DFT results

compound & symmetry & system & functional & remark & surface energy σ [J m-2] \\
\hline
In₂SbBi & I-42d & (110) surface, slab thickness = 9.4 Å & r2SCAN & - & 0.4 \\
TaNbN₂ & P-62m & (10-10) surface, slab thickness = 5.9 Å & HSE06 & doubtful: it includes the strain energy of another functional's geometry & 3.4 \\
Ca₂AlGeAs & P2₁/m & (010) surface, slab thickness = 4.2 Å & SevenNet-0 (machine-learned potential) & - & 0.7 \\
K2TlBr3 & Immm & (010) surface, 16.3 Å film & PBEsol & - & 0.1 \\
AuCu₂Zn & Pmm2 & (110) surface, slab thickness = 6.5 Å & MACE-MPA-0 (machine-learned potential) & - & 0.8 \\
KLi2SbSe4 & I-42m & (100) surface, 3.5 Å film & mBEEF & doubtful: it includes the strain energy of another functional's geometry & 0.3 \\
Pb₃Sn₂SeTe₄ & I4/mmm & (001) surface, slab thickness = 15.8 Å & HSE06 & - & 0.2 \\
Pt₅Cu & C2/m & (110) surface, slab thickness = 10.7 Å & MEAM (force field) & - & 2.0 \\
NbPtGe & Pnma & (001) surface, slab thickness = 11.2 Å & r2SCAN+SOC & doubtful: it includes the strain energy of another functional's geometry & 1.9 \\
MoPtPd & Imm2 & (010) surface, slab thickness = 9.8 Å & PBEsol & - & 3.0 \\
WPd3 & I4/mmm & (100) surface, 3.8 Å film & EAM (force field) & - & 1.7 \\
Al5Si & P-62m & (10-10) surface, 4.2 Å film & r2SCAN+rVV10 & doubtful: it includes the strain energy of another functional's geometry & 1.2 \\
Zr6N5 & C2/m & (110) surface, 4.6 Å film & r2SCAN & - & 2.3 \\
CsCrVCl₆ & P312 & (11-20) surface, slab thickness = 12.4 Å & HSE06 & - & 0.2 \\
Sr₂CaO₃ & P-3m1 & (10-10) surface, slab thickness = 6.1 Å & PBEsol & - & 1.5 \\
La2Pd6Al & P-3m1 & (10-10) surface, 19.8 Å film & r2SCAN+SOC & doubtful: it includes the strain energy of another functional's geometry & 1.3 \\
YRuZn₂ & I4/mmm & (100) surface, slab thickness = 4.0 Å & PET-OMat-S (machine-learned potential) & - & 0.9 \\
NiCo2Se4 & C2/m & (010) surface, 5.3 Å film & LDA & doubtful: it includes the strain energy of another functional's geometry & 0.9 \\
K₂Ag₂GeS₄ & Fddd & (001) surface, slab thickness = 10.4 Å & PBEsol & - & 0.2 \\
Mg₃Au₂Zn & P4/mmm & (110) surface, slab thickness = 11.7 Å & r2SCAN & - & 0.9 \\
Sc₅CoNi₄ & P4/mmm & (110) surface, slab thickness = 8.8 Å & r2SCAN & doubtful: it includes the strain energy of another functional's geometry & 1.5 \\
ScZnIn₂ & Cmcm & (001) surface, slab thickness = 7.4 Å & HSE06 & doubtful: it includes the strain energy of another functional's geometry & 0.8 \\
Mg₂Pd₂In₃ & C2/m & (100) surface, slab thickness = 4.6 Å & r2SCAN & - & 1.0 \\
Ba₂MgAu & R3m & (11-20) surface, slab thickness = 19.0 Å & PET-OMat-S (machine-learned potential) & - & 0.3 \\
AgIn2PSe2 & I-4m2 & (100) surface, 8.4 Å film & r2SCAN+SOC & doubtful: it includes the strain energy of another functional's geometry & 0.5 \\
MoPt₂Ge₃ & Pmc2₁ & (010) surface, slab thickness = 9.3 Å & SOGGA & doubtful: it includes the strain energy of another functional's geometry & 2.4 \\
Sr₂GeNAs & P2₁/m & (010) surface, slab thickness = 7.9 Å & PBEsol & - & 0.6 \\
Ti₃AlO & Cmcm & (110) surface, slab thickness = 11.6 Å & r2SCAN & - & 2.2 \\
InTaO₃ & C2/m & (010) surface, slab thickness = 8.3 Å & PBEsol & - & 0.8 \\
Li₅ReN₄ & Pmmn & (010) surface, slab thickness = 10.0 Å & PBEsol & - & 1.0 \\
Zn₂OSe & I-42d & (110) surface, slab thickness = 5.4 Å & r2SCAN & - & 0.6 \\
B11 TiAu & P4/nmm & (100) surface, slab thickness = 8.3 Å & PBEsol & - & 2.1 \\